| Compound | Symmetry | System | Functional | Remark | Result |
|---|---|---|---|---|---|
| interstitial H near SiO2 on Si-strained Si0.75Ge0.25(110) | - | 9.5 Å deep in Si0.75Ge0.25 from interface 2, bonded to 2 Si in the +1 charge state and to 1 Si in the -1 state | hybrid DFT (HSE06) | one site in one model; a metastable level; this method missed its lab check | ET,vert(+1→0) − EV(Si0.75Ge0.25) 0.82 eV; lattice relaxation energy following the vertical +1 → 0 transition 0.08 eV; ET,vert(0→+1) − EV(Si0.75Ge0.25) 0.67 eV; lattice relaxation energy following the vertical 0 → +1 transition 0.07 eV; ΔQ (+1/0) 1.3 amu^½ Å |
| amorphous indium gallium zinc oxide with an atomic ratio of In:Ga:Zn = 2:3:1 | - | Ga atom (bonded to 4 O at 1.80 to 1.92 Å) (the higher in coupling of 2 such), defect-free, melt-quenched sample 3 | r2SCAN with semicore states | such values missed their lab check; a learned potential made the glass | NQCC C_Q for Ga-71 24.4 MHz |
| HfSiO4 | I41/amd | As migration by the interstitial mechanism, path: the lowest for long-range travel, charge +3 | DFT (r2SCAN) | a rival form or path lies close; not checked against measurements | activation energy for migration under hydrostatic strain, volume change -1.5% 1.445 eV; activation energy for migration under hydrostatic strain, volume change +1.5% 1.504 eV; hopping barrier for (001) biaxial strain of -2% 1.256 eV; hopping barrier for (001) biaxial strain of +2% 1.642 eV; diffusion barrier for the most favourable orientation under uniaxial [100] loading, strain -1% 1.411 eV; diffusion barrier for the most favourable orientation under uniaxial [100] loading, strain +1% 1.495 eV |
| amorphous SiO2 with an amorphous Al2O3 overlayer | - | Al atom (bonded to 4 O at 1.75 to 1.94 Å and 1 Al at 2.67 Å; 2.7 Å from the defect's centre; 5.3 Å into the amorphous Al2O3 from the interface) at an O vacancy (charge -2; 5.2 Å into the amorphous Al2O3 from the interface) in a stack | r2SCAN ΔSCF on HSE06 geometries | atoms' shifts narrowly missed their lab check; one small model of the interface; the frozen core made Al's shifts 12% off in test molecules | Al 2p binding energy shift relative to the average inside the defect-free amorphous Al2O3 -1.64 eV |
| gaseous IrO2(OH)2 | - | name: dihydroxodioxoiridium | G0W0@ωB97X-D3(BJ)//ωB97X-D3(BJ) | not checked against measurements | negative of the energy of occupied level 7 relative to vacuum, counted from the highest, degenerate levels grouped 13.5 eV; negative of the energy of occupied level 8 relative to vacuum, counted from the highest, degenerate levels grouped 13.9 eV; negative of the energy of occupied level 9 relative to vacuum, counted from the highest, degenerate levels grouped 14.5 eV; negative of the energy of occupied level 10 relative to vacuum, counted from the highest, degenerate levels grouped 15.3 eV; negative of the energy of occupied level 11 relative to vacuum, counted from the highest, degenerate levels grouped 15.8 eV; negative of the energy of occupied level 12 relative to vacuum, counted from the highest, degenerate levels grouped 16.3 eV |
| pristine GaN(10-10) | - | ordered monolayer of the sulfonic acid C8H18O3S (R-SO3H → RSO3* + H*, R = octyl, H* on a surface anion), coverage 3.04 molecules nm⁻², 1 per surface cell | r2SCAN+rVV10 on rev-vdW-DF2 geometries | this kind of calculation missed its lab check; such changes were mostly too negative | coating-induced vacuum level shift without band bending -0.37 eV |
| amorphous indium gallium zinc oxide with an atomic ratio of In:Ga:Zn = 2:1:3 | - | O atom (bonded to 2 In and 1 Zn; 3.97 Å from the defect) at an O vacancy holding one H (charge +1; as H on metal; the missing O was bonded to 1 In, 1 Ga and 1 Zn; nearest metals Zn at 1.9 Å, In at 2.2 Å, In at 3.0 Å, Zn at 3.1 Å and Zn at 3.1 Å) | DFT (r2SCAN) | not checked against measurements; a learned potential made the glass; includes a lasting rearrangement of the glass; without the cell's charged background, about 0.2 eV higher per unit of positive charge; with the core hole its sign may differ | initial-state O 1s core-level binding energy shift relative to the O average in the defect-free film -0.15 eV; initial-state ΔBE(O 1s) vs. the same atom without the defect 0.13 eV |
| HfO2 (amorphous, 6.7 surface OH per nm²) | - | adsorbed product of the step O-H* + O-Hf(NEtMe)3* → (O)2Hf(NEtMe)2* + HNEtMe (earlier: Hf(NEtMe)4 binds at O-H and loses NEtMe as HNEtMe), θ = 0.84 nm⁻² | r2SCAN on r2SCAN+rVV10 geometries | one small patch, and a learned potential made the glass; the product may have lower forms | vacuum level (VL) shift due to the adsorbate, referenced to the adsorbate-free surface 0.17 eV |
| corundum (aluminium oxide) | - | point defect Mo(i), total magnetization (μB): 2 for q = +4, 3 for q = +3 | hybrid DFT (HSE06) | the same atoms are lower as another defect; an unsure charge correction; such barriers missed their lab check, and real ones can be far lower | Marcus barrier height for hole trapping at the defect with charge +3 0.02 eV |
| reaction Ni(iPr-amd)2* → Ni(CH3CH(CH3)NC(CH3)NC(CH3)CH3)(iPr-amd)* + H* on Al/Ni-terminated NiAl(110) precovered with 21.9 Ni per nm² | - | 1.64 nm² cell, iPr-amd: N,N'-diisopropylacetamidinate | harmonic transition-state theory on RPBE//rev-vdW-DF2 | may include the slab's own magnetism; the program warned about an electronic state; may be too fast, as any rise to the separated fragments isn't counted | log₁₀ of the forward rate constant kf (s⁻¹) at 200 °C 0.8; log₁₀ of the forward rate constant kf (s⁻¹) at 300 °C 2.9; log₁₀ of the forward rate constant kf (s⁻¹) at 400 °C 4.4; log10 of the reactive sticking coefficient at 300 °C -8.6 |
| Ti-doped orthorhombic Pbcn Hf0.75Zr0.25O2 with 6.25% of cation sites doped | - | zero stress, one Hf23Zr7Ti2O64 special quasirandom structure (SQS) | r2SCAN+rVV10 | - | effective coordination number of O 2.9; mean bond distance of O to its bonded neighbours 2.074 Å |
| HfN | Fm-3m | Cd on Hf's site | optB86b-vdW on r2SCAN geometries | not checked against measurements | dissolution energy of Cd with elemental bulk Cd and Hf as reference states 4.60 eV |
| the reactant complex of the gas-phase oxidative addition WCp2 + N2H4 → W(NH2)2Cp2 | - | triplet | PW6B95-D3(BJ)//ωB97X-D3(BJ) | not checked against measurements; strong spin-orbit coupling is left out | ΔH_298 with respect to the isolated reactants -16.3 kJ/mol |
| amorphous InGaO_x (In/Ga = 1/2) | - | O atom (of a hydroxyl; neighbours Ga at 1.90 Å (which has 4 O), Ga at 1.94 Å (4 O); H at 0.979 Å; 0.98 Å from the defect) at interstitial H (charge +1; as a hydroxyl; nearest metals Ga at 2.4 Å, Ga at 2.4 Å, Ga at 3.0 Å, Ga at 3.1 Å and In at 3.4 Å), 1 eV broadening, energies calibrated against the measured ZnO peak | r2SCAN with half a core hole | such values missed their lab check; a learned potential made the glass | O K-edge onset energy (σ = 0.25 Mb) 534.76 eV; O K-edge absorption centroid position in the 528–548 eV window 540.33 eV; O K-edge XAS peak position (1st of 3 peaks) 538.0 eV; O K-edge NEXAFS peak energy (2nd peak out of 3) 540.6 eV; O K-edge absorption peak energy (3rd of 3 peaks) 543.7 eV |
| O interstitial near the Si(111) interface with SiO2 | - | 2.8 Å into the Si from interface 1, bonded to 2 Si at charge 0 | HISS | one site in one model; shallow levels aren't counted | defect charge stable across the Si bandgap 0.00 e |
| rhodium monosilicide | Pnma | He at a vacancy trap on the Rh sublattice, He coordinated by 6 Si and 4 Rh, vacancy formation energy included, He referenced to He gas and removed Rh to elemental Rh | DFT (r2SCAN) | not checked against measurements | solution energy without ZPE correction 4.51 eV; solution energy E_sol including zero-point energy 4.61 eV |
| amorphous InZnO_x (In/Zn = 1/1) | - | O atom (bonded to 2 In and 2 Zn; 3.13 Å from the defect) at an O vacancy (charge 0; the missing O was bonded to 4 In; nearest metals In at 1.4 Å, In at 2.0 Å, In at 2.4 Å, In at 2.5 Å and Zn at 3.3 Å) | DFT (r2SCAN) | not checked against measurements; a learned potential made the glass; with the core hole its sign may differ | initial-state O 1s core-level binding energy shift relative to the O average in the defect-free film -0.12 eV; initial-state ΔBE(O 1s) vs. the same atom without the defect -0.12 eV |
| a 5-atom Sb cluster on α-cristobalite SiO2(101) with 2.4 OSiMe3 and 2.4 OH per nm² | - | lowest form found, unreacted with the surface | rev-vdW-DF2 | the same calculation in r2SCAN+rVV10 missed its lab check; an atom lies within the surface | Eb = (E_slab + n E_atom − E_cluster/slab)/n 2.38 eV; ΔE of fission into supported clusters of size 3 and 2 2.22 eV |
| amorphous indium gallium zinc oxide with an atomic ratio of In:Ga:Zn = 5:1:6 | - | O atom (bonded to 3 In and 1 Zn at 2.02 to 2.32 Å), defect-free, melt-quenched sample 7 | LAK on r2SCAN geometries | such values missed their lab check; a learned potential made the glass | oxygen-17 quadrupolar coupling C_Q 2.91 MHz |
| an O vacancy with added H near the interface of amorphous ZrO2 on amorphous Al2O3 | - | 1.8 Å into the amorphous ZrO2 from interface 1 | DFT (r2SCAN) | one site in one model; the passivant doesn't stay bonded at the defect; its depth differs with its charge; this method missed its lab check | relaxed O-H bond length, charge +3 1.024 Å; harmonic O-H stretch frequency at charge +3 2496 1/cm; harmonic O-D stretch wavenumber at charge state +3 1817 1/cm |
| amorphous Ga-Zn oxide (Ga:Zn = 1:5) | - | O atom (bonded to 1 Ga and 2 Zn at 1.82 to 1.97 Å), defect-free, quenched sample 7 | r2SCAN with semicore states | such values missed their lab check; a learned potential made the glass | oxygen-17 quadrupolar coupling C_Q 3.82 MHz |
| the reaction Si2Cl6* → SiCl2SiCl3* + Cl* on Si-terminated Mo3Si(110) precovered with 7.4 Cl per nm² | - | 1.35 nm² cell | harmonic transition-state theory on rev-vdW-DF2 | this method missed its lab check on clean surfaces' barriers; the barrier may be too high, as the path starts above the reactants' lowest state; the layer rearranges into a higher form than its reference, and a lower one may exist; may be too fast, as any rise to the separated fragments isn't counted | log₁₀ of the forward rate constant kf (s⁻¹) at 200 °C -11.2; log₁₀ of the forward rate constant kf (s⁻¹) at 300 °C -7.2; log₁₀ of the forward rate constant kf (s⁻¹) at 400 °C -4.4; log10 of the reactive sticking probability at 300 °C, assuming no blocking by the layer -20.6 |
| Ti(HCl)Cp(NH)Cl2 adsorbed on N/Ti-terminated TiN(100) | - | - | rev-vdW-DF2 | a bond is so stretched that an adsorbate may be little more than its pieces; some starts fell apart, so it may be short-lived | Bader net charge Q_ads -1.19 e; ΔΦ upon adsorption (1 adsorbate per 1.34 nm²) 0.63 eV; wavenumber of the stiffest harmonic adsorbate mode 3410 1/cm |
| surface step Cu(dmap)2* → Cu(CH3N(CH3)CH2CH(CH2)O)(dmap)* + H* on the Al-terminated θ-CuAl2(001) surface with a precoverage of 2.7 C2H5 per nm² | - | 1.83 nm² cell, dmap: 1-dimethylamino-2-propoxide | harmonic transition-state theory on rev-vdW-DF2 | this method missed its lab check on clean surfaces' barriers; the surface itself rearranges; an adsorbed state may be short-lived; may be too fast, as any rise to the separated fragments isn't counted | log₁₀ of the forward rate constant kf (s⁻¹) at 200 °C -1.5; log₁₀ of the forward rate constant kf (s⁻¹) at 300 °C 1.1; log₁₀ of the forward rate constant kf (s⁻¹) at 400 °C 2.9 |